First-principles data

According to HSE06, La2Y2Sb3Bi (space group I4/mmm) (remark: doubtful: it includes the strain energy of another functional's geometry) has an excess enthalpy over a mechanical mixture of I4/mmm La4Sb3Bi and I4/mmm Y4Sb3Bi of 36.60 meV atom⁻¹.
At the MS1 level, Sc3URe8 (space group P3m1, No. 156) shows an electronic DOS in a window of about ±0.4 eV centered on the Fermi energy of 1.053 states/eV per atom, a spin polarization ratio near the Fermi energy of 12.49 % and a largest local magnetic moment (spin contribution) of 1.038 μB.
At the HSE06 level, In2Al2GaP4As (space group Imm2) shows a computed band-gap energy of 2.03 eV.
According to HSE06, the (11-20) face of Co3PtNi2 (space group P3m1, No. 156) (7.7 Å film) (remark: doubtful: the run may have ended in a false, metastable or unconverged electronic or spin state) has a workfunction of 4.44 eV.
According to N12, the (110) surface of IrRhNi2Al4 (space group P4/mmm) (4.1 Å film) (remark: doubtful) has an electronic DOS in a window of about ±0.2 eV centered on the Fermi energy of 0.502 states/eV per atom.
At the r²SCAN level, neutral Vac(O) (3-fold site) in Ba2LaZrO6 (space group C2/m, No. 12) (30-atom cell) shows an electronic DOS in a window of about ±0.4 eV centered on the Fermi energy of 0.710 states/eV per atom.
At the SevenNet-0 (machine-learned potential) level, neutral Vac(N) in La3N2S (space group P-3m1, No. 164) (24-atom cell, from the pure elements) shows an E_form of 3.16 eV.
At the r²SCAN level, neutral Vac(O) (2-fold site) in K2BaMo2O8 (space group R-3m, No. 166) (26-atom cell) shows a mean outward relaxation of the nearest neighbours around the defect of 0.230 Å and a maximum change in position of a host atom of 0.230 Å.
According to PBEsol+DMFT, MnNi3 (space group I4/mmm) (remark: not the ground state) has a largest paramagnetic-state d-shell local moment at long times of 3.197 μB and a largest instantaneous d-shell magnetic moment of 3.438 μB.
At the TPSS level, K2NaAlP2 (space group Ibam, No. 72) shows a computed maximum bandgap in the neighbourhood of the Fermi energy of 1.814 eV and a computed electronic gap between occupied and empty levels of 1.814 eV.
At the HSE06 level, Cr(Mo) in Ba2NbMoO6 (space group Fm-3m, No. 225) (1 in 4) shows an electronic DOS in a window of about ±0.4 eV centered on the Fermi energy of 0.007 states/eV per atom, a net magnetic moment of the simulation cell (spin only) of 12 μB and a largest local magnetic moment (spin contribution) of 2.641 μB.
At the MACE-MPA-0 (machine-learned potential) level, a neutral Yb vacancy in Yb4Bi3 (space group I-43d) (28-atom cell, Yb-rich) shows an E_form of 2.89 eV.